| crystal | symmetry | functional | volume per atom [Å³/atom] |
|---|---|---|---|
| NaCuCrS<sub>3</sub> | No. 11 | r2SCAN | 18.3 |
| Ba1 Fe4 Lu1 O7 | P2₁, #4 | r2SCAN+U | 13.7 |